[GGA-PBE] Ce₃Sn [Pm-3m, no. 221]: largest local moment = 0.83 μ_B, saturation magnetic polarisation J_s = 0.30 T, absolute spin polarisation at the Fermi level = 34 %, E(lowest non-FM order) − E(FM) = 18 meV per magnetic atom
[r2SCAN+U with independent particles and HSE06's gap, where absorption reaches 1 per μm] MnUF₆ [Fm-3m, no. 225], gap: HSE06, wavelength: 589, thickness: 500: absorption onset (α = 1 μm⁻¹) = 3.88 eV
[r2SCAN+U+rVV10] WCl3 [R-3]: largest local moment = 1.89 μ_B, saturation magnetic polarisation J_s = 0.00 T, E(lowest non-FM order) − E(FM) = -42.5 meV per magnetic atom
[r2SCAN+rVV10] Cs₂PdBrF₃ [Amm2, no. 38]: formation enthalpy = -2.16 eV per atom
[r²SCAN] RbAuTe [P6₃/mmc, no. 194]: formation enthalpy = -0.77 eV per atom
[r²SCAN] Zr₂Mn₃Co₃Ir₂ [R-3m, no. 166]: formation enthalpy = -0.45 eV per atom
[GGA-PBE] CrP₂ (chromium diphosphide) [Cmc2₁, no. 36], spin polarization neglected: bulk modulus B = 166 GPa
[r²SCAN] LiCo₂O₄ [Fd-3m, no. 227]: calculated density = 5.04 g/cm3, energy above the lowest-energy combination of other phases = -26 meV/atom, cohesive energy = 4.72 eV per atom, total DOS at the Fermi energy = 0.60 per eV per atom
[r²SCAN] LiCuGe [Fmmm, no. 69]: calculated density = 5.49 g/cm3, energy above the lowest-energy combination of other phases = 51 meV/atom, cohesive energy = 3.31 eV per atom, total DOS at the Fermi energy = 0.21 per eV per atom
[GGA-PBE] TlCaBr3 [Cmcm]: magnetic moment per atom = 0.00 Bohr magnetons per atom
[r²SCAN] KGeOsO₅ [C2/c, no. 15]: largest local moment = 1.06 μ_B, saturation magnetic polarisation J_s = 0.00 T, E(lowest non-FM order) − E(FM) = -268 meV per magnetic atom
[r²SCAN] Th₂RhAgPb₂ [P6₃mc, no. 186]: magnetic moment per atom = 0.00 Bohr magnetons per atom
[HSE] Cs₂C(CN) [I4/mmm, no. 139]: calculated VBM–CBM gap = 3.60 eV
[GGA-PBE] Sr₃SbO [Pm-3m, no. 221]: calculated density = 4.91 g/cm3, energy above the lowest-energy combination of other phases = 128 meV/atom, cohesive energy = 3.65 eV per atom, total DOS at the Fermi energy = 0.58 per eV per atom
[GGA-PBE] NiScTaO₅ [Cmc2₁, no. 36]: calculated density = 5.95 g/cm3, energy above the lowest-energy combination of other phases = 114 meV/atom, cohesive energy = 6.56 eV per atom
[r2SCANh] AlSiCN [P3m1, no. 156]: formation enthalpy = -0.95 eV per atom
[HSE] Cs₃Pb₃BiSb₂ [P3m1, no. 156]: calculated VBM–CBM gap = 0.59 eV
[r2SCAN+U] FeCl2F [Fddd]: magnetic moment per atom = 0.00 Bohr magnetons per atom
[DD-r2SCANH with spin-orbit coupling] K2BaHfO4 [P2/c]: calculated VBM–CBM gap = 6.10 eV
[r²SCAN] hexagonal lanthanum oxysulfide: calculated density = 5.72 g/cm3, energy above the lowest-energy combination of other phases = -121 meV/atom, cohesive energy = 6.76 eV per atom [measured: density 5.81 g/cm³ (hexagonal)]
[r2SCAN+rVV10] Zn₃Se₃·8H₂O [P2₁, no. 4]: V/N = 10.6 Å³ per atom
[r²SCAN] Lu₂Zr₅O₁₃ [P1, no. 1]: magnetic moment per atom = 0.00 Bohr magnetons per atom
[r2SCAN+U+rVV10] AgMnRuBr6 [P312]: calculated VBM–CBM gap = 0.00 eV
[r²SCAN] YZrFe4 [F-43m]: formation enthalpy = -0.08 eV per atom
[r2SCAN+U with independent particles and HSE06's gap] LiMnVO4 [Cmcm], gap: HSE06, wavelength: 589, thickness: 500: electronic contribution to the relative permittivity at the independent-particle level = 4.37
[r2SCAN+U+rVV10] Rb₂MnTiBr₆ [Pmma, no. 51]: formation enthalpy = -1.64 eV per atom
[GGA-PBE] Nb₃B₈ [C2/m, no. 12]: calculated density = 5.67 g/cm3, energy above the lowest-energy combination of other phases = 56 meV/atom, cohesive energy = 7.02 eV per atom, total DOS at the Fermi energy = 0.24 per eV per atom
[r²SCAN] VReCl₆ [R3, no. 146]: magnetization μ_0M (r2SCAN) = 0.00 T
[r²SCAN] wurtzite-stannite Cu₂MnSiS₄: formation enthalpy = -0.71 eV per atom
[GGA-PBE] MgMn2Ti2O8 [P-1]: V/N = 12.1 Å³ per atom
[r²SCAN] CsLaCl₃ [Pm-3m, no. 221]: calculated density = 3.49 g/cm3, energy above the lowest-energy combination of other phases = 155 meV/atom, cohesive energy = 3.98 eV per atom, total DOS at the Fermi energy = 0.63 per eV per atom
[r2SCAN+rVV10] Cs₇Mn₂Br₁₁ [C2/m, no. 12]: largest local moment = 4.36 μ_B, saturation magnetic polarisation J_s = 0.00 T, E(lowest non-FM order) − E(FM) = -54 meV per magnetic atom